Mg16PS15 in Fmm2
functional: r²SCANh
calculated band gap: 1.5 eV

Mn₅Mg₄Te₃O₁₈(010) surface in P-1
functional: r2SCAN meta-GGA
surface energy: 0.9 J/m²

VBO₄ in I-4
functional: r2SCAN meta-GGA
net magnetic moment: 0.0 μB per atom

Mn2Ga2Sn in C2/m, (310) surface
functional: r2SCAN meta-GGA
work function: 4.4 eV